Calculated properties

When the (1 1 0) surface of Co2ZnSi (P4/mmm) (thickness t = 11.4 Å) is calculated with hybrid DFT (HSE06), the computed band gap is 0.00 eV. We ran HISS+SOC on ordered SnTe0.25S1.75 (P3m1) and found that its computed band gap is 1.55 eV. When Ta2SbO7F (Cmmm) is calculated with hybrid DFT (HSE06), the computed band gap is 3.26 eV. When the (11-20) surface of YNi4GaAl2 (R-3m) (8.0 Å film) is calculated with hybrid DFT (HSE06), the computed band gap is 0.00 eV. When NiNbO4 (C2/m) is calculated with DFT (PBEsol), the computed band gap is 0.00 eV. We ran DFT (PBEsol) on Ga2InB3AsSb5 (Pmm2) and found that its computed band gap is 0.00 eV. We ran hybrid DFT (HSE06) on La5P4S (I4/mmm) and found that its computed band gap is 0.00 eV. We ran hybrid DFT (HSE06) on Ti3CoS6 (R-3) and found that its computed band gap is 0.00 eV. Experimentally, Co0.3333TiS2 (alloy) has a band gap of 0 eV (a metal, no gap). We ran hybrid DFT (HSE06) on WNi2Si3 (Pmc2_1) and found that its computed band gap is 0.00 eV. We ran HSEsol on the (11-20) surface of La6RhCo2 (P-31m) (thickness t = 13.9 Å) and found that its computed band gap is 0.00 eV. When a (101) slab of Zr5Ga3 (ca. 7 Å thick, outermost gallium exchanged for aluminum) is calculated with N12, the computed band gap is 0.00 eV. When the (1 1 0) surface of MgScAu2 (Fm-3m) (thickness t = 11.7 Å) is calculated with HSE12s, the computed band gap is 0.00 eV. We ran hybrid DFT (HSE06) on InGa4P2N2Sb (Imm2) and found that its computed band gap is 0.00 eV. When the (1 0 0) surface of GaAl2As3 (Pmn2_1) (thickness t = 8.0 Å) is calculated with HISS, the computed band gap is 2.03 eV. We ran hybrid DFT (HSE06) on the (110) surface of Ba2PoMnO6 (Fm-3m) (5.8 Å film) (remark: not the ground state) and found that its computed band gap is 3.00 eV. When the (001) surface of Pd2AsSe (P21/c) (11.4 Å film) is calculated with hybrid DFT (HSE06), the computed band gap is 0.00 eV. We ran DFT (PBEsol) on Zn4STe3 (P-43m) and found that its computed band gap is 1.02 eV. When YTi2Ni9 (R-3m) is calculated with hybrid DFT (HSE06), the computed band gap is 0.00 eV. When a free-standing 2D crystal of HfTaNb2S8 (C2/m) (1-layer) is calculated with HSE06+D3(BJ), the computed band gap is 0.00 eV. When SrMgAgAl2 (Imm2) is calculated with HSE12s, the computed band gap is 0.00 eV. When Zr5Al3 (I4/mcm) is calculated with DFT (r2SCAN), the computed band gap is 0.00 eV. When the (100) surface of Pb2Sn2S3Te (P-1) (6.9 Å film) is calculated with HISS (remark: doubtful: the cells may differ in a second way, such as a distortion that only some of them made, so their differences needn't come from the stated change), the computed band gap is 0.31 eV. When the (100) surface of CoPd3 (I4/mmm) (3.8 Å film) is calculated with DFT (PBEsol), the computed band gap is 0.00 eV. When the (1 1 0) surface of VInF3 (C2/m) (thickness t = 11.1 Å) is calculated with r2SCAN+D3(BJ)-ATM, the computed band gap is 0.00 eV.